Computed values

Crystal	Symmetry	System	Theory	Remark	Result
cesium sodium zinc fluoride (Cs₂NaZnF₆)	Fm3̄m, no. 225	pressure: 8 GPa	r²SCAN+D3(BJ)	doubtful: the average over energy may be far from the value at the Fermi level itself, and can even change the other way	density of states within about 0.2 eV of the Fermi energy 0.896 states/eV per atom
hafnium titanium tin oxide (HfTiSnO₆)	P312, no. 149	pressure: 4.5 GPa	DFT-r2SCAN	-	volume change -2.028 %
HgSiSe	Pmn2₁, no. 31	-	DFT-PBEsol	-	maximum phonon frequency at Γ (simulation cell) 296.3 1/cm
ZrTiSe₃Te	P3m1, no. 156	-	DFT-r2SCAN	-	density of states within about 0.2 eV of the Fermi energy 0.216 states/eV per atom
In₂BiSbO₈	Immm, no. 71	-	MACE-MPA-0 (machine-learned potential)	without LO-TO splitting	highest phonon wavenumber at q = 0 (without LO–TO splitting) 666 1/cm
W3Fe	Cmmm	-	PBEsol+SOC	-	theoretical bandgap energy 0.00 eV
NaPtPS₄	I4/mcm, no. 140	-	DFT-r2SCAN	-	theoretical density 3.760 g/cm3; avg. NN distance rNN 2.249 Å; a-axis length 7.318 Å; lattice parameter c 12.45 Å; avg. distance from Pt to its 4 NNs 2.332 Å
intermetallic AlLa₂Y	P4mm, no. 99	-	DFT-PBEsol	-	E_form -0.18 eV/atom
scandium hafnium nitride (ScHfN₂)	R3̄m, no. 166	-	DFT (LDA)	doubtful: it includes the strain energy of another functional's geometry	E_form -2.30 eV/atom
molybdenum tantalum tin selenide (MoTaSnSe₆)	P3m1, no. 156	-	rVV10	-	K0 41 GPa
scandium zirconium nitride (Sc₂ZrN₂)	R3̄m, no. 166	-	rVV10	-	K0 134 GPa
iron manganese boride (FeMn₃B₂)	Fmm2, no. 42	-1% (001) biaxial strain	DFT-r2SCAN	-	a-axis length 3.987 Å; lattice parameter b 6.931 Å; lattice parameter c 7.307 Å; theoretical density 7.969 g/cm3; avg. NN distance rNN 2.094 Å; shortest Mn–neighbor distance in the first coordination shell 2.123 Å
chalcopyrite ZnSnN₂	I4̄2d, no. 122	-	PET-OMat-S (machine-learned potential)	-	volume per atom 13.9 Å^3/atom
GaAl₂B₂As₅	R3m, no. 160	with the lattice vectors of InAl₂B₂As₅	DFT-r2SCAN	-	avg. NN distance rNN 2.269 Å; mean bond length between the Ga site and its 4 nearest neighbours 2.432 Å
intermetallic NiAuPb₂	P3̄m1, no. 164	-2.4% (101̄0) biaxial strain	DFT-HSE06	-	theoretical bandgap energy 0.00 eV
CdHg2S3	I-4m2	-	PET-OMAD-S (machine-learned potential)	-	elastic stiffness c44 23.84 GPa; Hill-averaged Poisson ratio 0.383; longitudinal sound velocity vl (polycrystalline) 3.436 km s⁻¹; transverse wave speed cT in a polycrystalline solid 1.497 km s⁻¹; θD^el 171.9 K